DFT results

DFT (LDA) predicts that chalcopyrite zinc silicon diphosphide has a volume of 18.3 Å³ per atom.